First-principles data

crystal	space group	functional	volume [Å³/atom]
AlGa3N2P2	Pm, monoclinic	HSE06 hybrid DFT	15.3
CNTiV	R3m, rhombohedral	AM05	9.1